Computed values

| Compound | Space group | Case | Theory | Quadrupole coupling constant C_Q(²⁷Al) [MHz] | net unpaired spin inside the atomic Voronoi polyhedron [electrons] |
|---|---|---|---|---|---|
| wurtzite AlN | P63mc | Ga on Al's site next to Hf on Al's site, charge 0, spin 1/2, about C1 symmetry, nucleus: Al with 4 N at 1.87 to 1.89 Å, 3.27 Å from the atom with the most spin | DD-PBE0 on HSE06 geometries | 1.34 | 0.009 |